Computed values

At the DFT (PBEsol) level, the neutral H interstitial in cuprite (dicopper oxide) (24-atom cell, O-rich) shows a defect formation enthalpy ΔH_f of 0.8 eV.